Computed values

## MnFeAlSb in P2$_1$, -1.5% uniaxial strain along [001]
GGA-PBE results
volume: 14.7 Å3/atom

## In2GaAlN4 in R3m
GGA-PBEsol results
density: 6.033 g cm⁻³
average nearest-neighbor distance: 1.988 Å
length of lattice vector a: 3.326 Å
lattice parameter c: 32.95 Å
⟨d$_{NN}$⟩ (N site, 4-fold coordination): 2.048 Å

## Ba2SrPbO in P4/mmm, +3.6% biaxial strain in the (001) plane
GGA-PBE results
volume: 33.4 Å3/atom

## CdSeMoO$_6$, ultrathin sheet, -3% biaxial strain in its plane
PET-MAD-S 1.6 (machine-learned potential) results
strain-induced change in total energy: 11.61 meV/atom
average in-plane stress (tensile positive): -4.427 N/m